Computed values

Q: What does optB88-vdW//rev-vdW-DF2 give for the reaction Si3H8* → SiH3SiH2* + SiH3* on Si-terminated tetragonal WSi2(112) precovered with 8.0 Cl per nm² (1.24 nm² cell) (remark: the same calculation in rev-vdW-DF2 missed its lab check on clean surfaces' barriers; the surface itself rearranges; the layer rearranges into a lower form than its reference; the layer has a lower arrangement that the search missed; counts from the reactant's rearranged layer; the top may be too high, as its layer is in a higher form than the reactant's; may include a further rebuilding of the surface)?
A: The activation barrier relative to the adsorbed reactant is 2.24 eV.

Q: What does RPBE//rev-vdW-DF2 give for the reaction Cu(dmap)2* → Cu(CH3N(CH3)CH2CH(CH2)O)(dmap)* + H* on Al-terminated θ-CuAl2(001) precovered with 16.4 H per nm² (1.83 nm² cell, dmap: 1-dimethylamino-2-propoxide) (remark: the surface itself rearranges; a bond is so stretched that an adsorbate may be little more than its pieces; the layer rearranges into a higher form than its reference, and a lower one may exist; an adsorbed state may be short-lived; it may split as it lands; the barrier may be far too high, as the path may not begin at the reactant's lowest pose; may include a further rebuilding of the surface)?
A: The activation barrier relative to the adsorbed reactant is 3.30 eV.

Q: What does r2SCAN meta-GGA give for an O atom (bonded to 3 Ga; 2.38 Å from the defect) at interstitial H (charge -1; as H on metal; nearest metals Ga at 1.6 Å, Ga at 1.7 Å, Ga at 2.8 Å, Ga at 3.0 Å and Ga at 3.1 Å) in a-Ga-Zn-O (cation ratio Ga:Zn = 5:1) (remark: such values missed their lab check; a learned potential made the glass; usually not the lowest form at this charge)?
A: The NQCC C_Q for ¹⁷O is 5.02 MHz and the quadrupolar asymmetry is 0.43.

Q: What does RPBE//r²SCAN+rVV10 give for the reaction Ga(CH3)2* → GaCH3* + CH3* (decomposition of an adsorbed fragment; the group's CH3 moves to a surface In atom that is bonded to its site, and its Ga atom bonds to a surface As atom that is two bonds from its site) at two bonded surface atoms (In-CH3 and As-Ga(CH3)2) on InAs (110) surface, otherwise clean (surface supercell of 1.57 nm²) (remark: not checked against measurements)?
A: The reaction energy, E(products) − E(reactants) is 0.47 eV and the reaction energy to the product, at the best site found is 0.16 eV.

Task: estimate the r²SCAN+rVV10 result for the reaction O-SiMe2(NMe2)* + O3 → O-SiMe(NMe2)(OOOMe)* (oxidant's insertion; following O-H* + SiMe2(NMe2)2 → O-SiMe2(NMe2)* + HNMe2; the grafted Si is bonded to one O of the surface) on SiO2(101) surface (α-cristobalite) bearing 4.9 OH/nm² as single silanols (surface supercell of 1.63 nm²) (remark: not checked against measurements).
Answer: adsorption energy of the reactant before it reacts (negative values mean binding) -0.31 eV and E_rxn (product vs. separated reactants) -2.96 eV

Task: estimate the r2SCAN meta-GGA result for Ni migration by the interstitial mechanism in alpha-quartz GeO2 in P3121 (path: the lowest for long-range travel along one line, charge +2) (remark: a rival form or path lies close; the supercell may bias an open shell's anisotropy; not checked against measurements).
Answer: ∂E_m/∂ε_biax in the (001) plane, tensile strain positive -14 meV/%, smallest signed change in migration barrier per unit tensile strain over all orientations, uniaxial stress along [100] -20 meV/% and highest change in migration barrier per unit tensile strain over all orientations, uniaxial stress along [100] 26 meV/%

Task: estimate the r²SCAN+rVV10 result for the etch step (*Ge)GeH3 → *GeH + GeH2(g) (GeH2 leaving) on Ge(111) with a monolayer of H (one on each outermost Ge atom) (in-plane cell area of 1.25 nm²).
Answer: outward dipole difference per cell, μ_final − μ_initial, between the surfaces after and before the step, with any gaseous product desorbed -0.01 e Å

Task: estimate the r2SCAN meta-GGA result for an O vacancy with added F near the interface of SiO2 on Si(001) (model 2) (0.8 Å into the Si from interface 1) (remark: one site in one model; not checked against measurements).
Answer: BE relative to gas-phase atomic F (E_F − E_V = 0 in Si, positive = favorable binding) 4.49 eV, BE relative to gas-phase atomic F (E_F = (E_C + E_V)/2 of Si, positive = favorable binding) 4.11 eV and F detachment energy to a free atom (electron chemical potential at the Si conduction band bottom, positive if bound) 4.33 eV

Q: What does r²SCAN-D4/SMD//B3LYP-D4 give for Ge(GeH3)3-H + H2O2 + HCl in water, oxidation at the Ge-H bond (cluster model of germanium) (extra explicit H2O: 3, etchant: 1 M and preassociated, oxidation: single-step) (remark: this method missed its lab check; the change with temperature is unreliable; ωB97M-V's barriers for Ge and SiGe are far above those from measured etch rates)?
A: The per-bond log10 TST rate (rate in s⁻¹) for 1 M preassociated etchant at T = 80 °C is 0.6.

Q: What does HSE06 on r²SCAN geometries give for Nb substituting for Si at the C-core basal-plane 90° Shockley partial in hexagonal silicon carbide in P63mc (4H polytype, Burgers vector 1/3⟨1-100⟩, line along ⟨11-20⟩, glide plane (0001), core structure: glide set, with the single-period reconstruction, one defect per 12.3 Å of line) (remark: the same calculation in r2SCAN missed its lab check in Si)?
A: The defect–dislocation binding energy at E_F = E_V + 0.51 eV, positive for attraction is 1.48 eV and the defect–dislocation binding energy at E_F = E_V + 2.61 eV, positive for attraction is 3.02 eV.

Task: estimate the r²SCAN+rVV10//rev-vdW-DF2 result for Br transfer to the surface (NbBr5* → NbBr4* + Br*) on the Si-terminated NbSi2(10-12) slab with a preadsorbed I layer of 5.2 atoms nm⁻² (A = 1.53 nm²) (remark: the same calculation in rev-vdW-DF2 missed its lab check on clean surfaces' barriers; the saddle has no imaginary mode on a rigid slab; the surface itself rearranges; the layer rearranges into a higher form than its reference, and a lower one may exist; it binds differently on the clean surface).
Answer: ΔΔE_TS (covered − clean, each vs. gas phase) 3.16 eV

Q: What does r2SCAN meta-GGA give for an ordered substitutional alloy with Rh occupying 1/16 of the Ru sites in ruthenium metal in P63/mmc (Ru15Rh (P-6m2), uncharged cell, stretched in the [0001] direction with all other strains free to relax)?
A: The separation of the neighboring ruthenium atoms pulled apart most under tensile loading to 10% strain is 2.893 Å, the separation of the neighboring ruthenium atoms pulled apart most under tensile loading to 10.9% strain is 2.952 Å, the separation of the neighboring ruthenium atoms pulled apart most under tensile loading to 12.5% strain is 3.030 Å and the separation of the neighboring ruthenium atoms pulled apart most under tensile loading to 15% strain is 3.129 Å.

Task: estimate the optB86b-vdW on r²SCAN geometries result for a beryllium-for-nitrogen substitution in tetragonal TiAlN2 in I41/amd (alloy with an ordered atomic arrangement) (remark: not checked against measurements).
Answer: Be impurity formation energy, referenced to bulk Be and N2 6.86 eV

Q: What does binary-encounter-Bethe (BEB) theory on G0W0 levels//ωB97X-D3(BJ) give for gaseous MoF2Cl3 (name: trichlorodifluoromolybdenum) (remark: not checked against measurements)?
A: The total electron impact ionisation cross-section at 100 eV is 16.2 Å², the total electron impact ionisation cross-section at 200 eV is 13.2 Å², the total electron impact ionisation cross-section at 500 eV is 7.98 Å² and the total electron impact ionisation cross-section at 1000 eV is 4.89 Å².

Q: What does r²SCAN on HSE06 geometries give for Ag on C's site in C in Fd-3m (charge +1, spin 1, about C3v symmetry, nucleus: C with 3 C at 1.50 Å and 1 Ag at 1.90 Å, 3.03 Å from the atom with the most spin) (remark: in a test radical the isotropic part was over 25% off the all-electron value)?
A: The ¹³C Fermi contact term a is -6.26 MHz and the dipolar ¹³C hyperfine coupling constant T (A∥ = a_iso + 2T) is -3.56 MHz.

Q: What does r2SCAN meta-GGA give for Ga/Gd co-substituted wurtzite AlN with cation-site fractions of 12.5% Ga and 12.5% Gd (fully relaxed, one Al36Ga6Gd6N48 SQS, lowest unconstrained polarization switching pathway found for 48 f.u.) (remark: not checked against measurements)?
A: The ΔE_sw (switching barrier) is 64.1 meV per formula unit.